Simulation summary

Q: What does PBEsol ΔSCF on r2SCAN+rVV10 geometries give for a surface Ga atom (bonded to 3 As, and to Cl and Zr of the adsorbate; 0.6 Å below the adsorbate-free surface's top heavy atom) beside intact adsorbed ZrCl4 on bare GaAs(110) (coverage 0.74 per nm²) (remark: its lab check passed, but had no case like this)?
A: The XPS chemical shift of Ga 2p3/2 from the substrate component is 0.24 eV.

Task: estimate the PBEsol ΔSCF on r2SCAN+rVV10 geometries result for a surface Ga atom (bonded to 3 N, and to N of the adsorbate; 1.8 Å below the adsorbate-free surface's top heavy atom) beside the adsorbed product of the step NH2* + N2H4 → NHNH2* + NH3 on (10-10) surface of GaN with one NH₂ group bound to each outermost gallium atom and one hydrogen atom to each outermost nitrogen atom (surface coverage 1.01 nm⁻²) (remark: its lab check passed, but had no case like this; the product may have lower forms).
Answer: XPS chemical shift of Ga 2p3/2 from the substrate component 0.11 eV

Task: estimate the r2SCAN ΔSCF on r2SCAN+rVV10 geometries result for a surface Ga atom (bonded to 3 O, and to N of the adsorbate; level with the adsorbate-free surface's top heavy atom; Ga-O 1.82 to 1.95 Å, Ga-adsorbate N 2.01 Å) beside reacted SiMe2(NMe2)2 (split into C4H12NSi (on Ga and O) and C2H6N (on Ga)) on clean (010) surface of β-Ga₂O₃ (surface coverage 0.73 nm⁻²) (remark: its lab check passed, but had no case like this; the surface is metastable, as it has a lower form; other products may be lower).
Answer: XPS chemical shift of Ga 2p3/2 from the substrate component 0.66 eV, initial-state Ga 2p3/2 chemical shift referenced to the substrate signal 0.81 eV and final-state contribution to the Ga 2p3/2 core-level shift relative to the substrate peak -0.15 eV

Task: estimate the r2SCAN ΔSCF on r2SCAN+rVV10 geometries result for a Ga atom (bonded to 3 C, and to O of the surface) of intact adsorbed GaMe3 on a-Si₂N₂O carrying 1.7 NH₂, 3.4 OH and 3.4 NH groups per square nanometre (surface coverage 0.85 nm⁻²) (remark: not checked against measurements; one small patch, and a learned potential made the glass; the surface is metastable, as it has a lower form).
Answer: Ga 2p3/2 BE shift vs. Ga with 3 C neighbors in gaseous Me3Ga -1.87 eV, ΔEIS(Ga 2p3/2) relative to Ga bonded to 3 C in gaseous GaMe3 -0.86 eV and core-hole screening contribution to the Ga 2p3/2 BE shift, referenced to Ga bonded to 3 C in gaseous TMG -1.01 eV

Task: estimate the PBEsol ΔSCF on r2SCAN+rVV10 geometries result for a surface Ga atom (bonded to 4 O, and to N of the adsorbate; 1.1 Å below the adsorbate-free surface's top heavy atom) beside the adsorbed product of the step O-Ga(NMe2)2* + H2O → O-Ga(NMe2)(OH)* + HNMe2 (earlier: Ga(NMe2)3 monomer binds at O-H and loses NMe2 as HNMe2) on non-crystalline InGaZnO₄ carrying 6.9 OH per nm² of surface (surface coverage 0.86 nm⁻²) (remark: its lab check passed, but had no case like this; one small patch, and a learned potential made the glass; the surface is metastable, as it has a lower form; the product may have lower forms).
Answer: XPS chemical shift of Ga 2p3/2 from the substrate component 0.29 eV